Computed values

When electrons in BaAu2SnS4 (barium gold tin sulfide) in I222 is calculated with HSE06 + spin-orbit coupling, the 300 K Seebeck coefficient when doped to 1e+18 carriers per cubic centimeter is -377 μV/K, the 300 K Seebeck coefficient when doped to 1e+19 carriers per cubic centimeter is -189 μV/K, the 300 K Seebeck coefficient when doped to 1e+20 carriers per cubic centimeter is -56 μV/K and the 300 K Seebeck coefficient when doped to 1e+21 carriers per cubic centimeter is -39 μV/K.